## hexagonal close-packed lutetium, (0001) surface, 10.7 Å slab
r2SCAN+D3(BJ) results
work function: 3.52 eV
expt.: Lu (P63/mmc): work function = 3.14 eV (thermionic)

## Mo (molybdenum), (001)-cut slab, t ≈ 8 Å, outermost Mo atoms replaced with Ta
PBE results
work function: 4.03 eV

## tetragonal SnGeO₄ [I4̄m2], (1 0 0) surface, 3.9 Å slab
PBEsol results
electron affinity: 5.30 eV

## monoclinic BaSe₂ (barium diselenide) [C2/c], (0 1 0) surface, 12.0 Å slab
r²SCAN results
electron affinity: 3.21 eV

## rhombohedral InGaO₃ [R32], neutral indium vacancy, 40-atom cell, chemical potentials of the pure elements
PET-OMat-S (machine-learned potential) results
formation energy: 7.40 eV

## tetragonal Ni₃Fe [I4/mmm], (1 0 0) surface, 7.1 Å slab
PBE results
density of states within about 0.2 eV of the Fermi level: 1.167 states/eV per atom
spin polarisation near the Fermi level: -65.84 %
largest spin moment on one atom: 3.017 μB

## tetragonal MoGeSi [I4mm], (1 0 0) surface, 4.9 Å slab
PBE results
density of states within about 0.2 eV of the Fermi level: 0.599 states/eV per atom

## orthorhombic TaWSi₄ [Cmmm], tantalum-site titanium, 1/6 substitution
PET-OMAD-S (machine-learned potential) results
substitution energy: -0.14 eV

## tiemannite (mercury selenide), (1 1 0) surface, 4.4 Å slab
PBE+D3(BJ) results
electron affinity: 4.27 eV

## tetragonal Zn₅SeTe₄ [I4̄]
PET-MAD-S 1.6 (machine-learned potential) results
formation energy: -0.64 eV/atom

## tetragonal GaAl₂P₃ [I4̄m2], (1 0 0) surface, 3.9 Å slab
PBE results
electron affinity: 3.67 eV

## monoclinic Bi₂SbAsSe₃Te₃ [Pm]
PBE+D3(BJ) results
density: 7.154 g/cm³
mean distance to the nearest neighbour: 2.899 Å
lattice constant a: 7.196 Å
lattice constant b: 4.151 Å
lattice constant c: 19.33 Å
β of the conventional cell: 97.17 °

## tetragonal SnSi₅ [I4̄m2], tin-site indium, 1/5 substitution
r²SCAN results
remark: doubtful: it includes the strain energy of another functional's geometry
substitution energy: 0.59 eV

## TiTaC2 [R-3m], (11-20) surface, 7.7 Å film
r2SCAN+SOC results
remark: doubtful: it includes the strain energy of another functional's geometry
surface energy: 3.69 J/m2

## monoclinic In₂Ga₂AlP₅ [Cm], neutral phosphorus vacancy (next to 1 Al, 2 Ga and 1 In), 30-atom cell, chemical potentials of the pure elements
LDA results
remark: doubtful: it includes the strain energy of another functional's geometry
formation energy: 3.45 eV

## orthorhombic Fe₂CoNi [Pmmm]
LDA results
density of states within about 0.4 eV of the Fermi level: 1.425 states/eV per atom
spin polarisation near the Fermi level: 5.21 %
largest spin moment on one atom: 2.117 μB

## Si₂N₂O (disilicon dinitride oxide), (110)-cut slab, t ≈ 9 Å, outermost N atoms replaced with As
PBEsol results
mean distance to the nearest neighbour: 1.729 Å
height between the outermost atoms: 9.552 Å
distance from a replaced site to the nearest atom of the rest of the film: 2.328 Å

## rhombohedral TiTaCN [R3m], (112̄0) surface, 7.7 Å slab
PBEsol results
surface energy: 3.32 J/m2

## Ti2AlN [P63/mmc], In substituting for Al, 1 in 8
PET-OMAD-S (machine-learned potential) results
substitution energy: 0.37 eV

## TiHfCN [P4/mmm], (110) surface, 6.7 Å film
PBEsol results
surface energy: 1.56 J/m2

## hexagonal Ni₂Ge (dinickel germanide) [P6₃/mmc], (101̄0) surface, 3.5 Å slab
PBE results
surface energy: 1.45 J/m2

## Ta3NbAs3P [C2], W substituting for Nb, 1 in 4
r²SCAN results
remark: doubtful
theoretical gap between filled and empty levels: 0.000 eV

## monoclinic Bi₄Sb₂Te₉ [C2/m], nanosheet, 1-layer slab
PET-OMAD-S+D3(BJ) (machine-learned potential) results
formation energy: -0.04 eV/atom

## orthorhombic MgInPt₂Zn₂ [Imm2]
PBE results
remark: doubtful: it includes the strain energy of another functional's geometry
energy of mixing from MgPtZn and InPtZn in the Imma structure: -31.17 meV/atom